Simulation summary

| compound | system | functional | remark | result |
|---|---|---|---|---|
| clean, distorted cubic TaN(100) surface | C atom (bonded to 3 H and C; one of 4 alike) of intact adsorbed Hf(NEtMe)4, coverage 0.65 per nm² | r2SCAN ΔSCF on r2SCAN+rVV10 geometries | its lab check passed, but had no case like this; the thin slab distorts; the surface is metastable, as it has a lower form; the slab is probably too thin, so it may be 0.4 eV off; the hole is probably overscreened in this small cell; a charge-transfer final state, so the main line may lie higher | C 1s BE (vs. E$_F$, one-point calibration to experiment) 286.55 eV |
| surface-hydroxylated m-HfO$_2$(001) (7.6 OH_br/nm²) | C atom (in C11H24N3Zr; bonded to H, 2 C and Zr) of reacted ZrCp(NMe2)3 (turned into C11H24N3Zr (with H from the slab, on Hf and O)), coverage 0.95 per nm² | PBEsol ΔSCF on r2SCAN+rVV10 geometries | its lab check passed, but had no case like this; other products may be lower | binding energy E$_b$ of the carbon 1s level with respect to the vacuum level of the surface without adsorbates (calibrated to one measured line) 288.62 eV |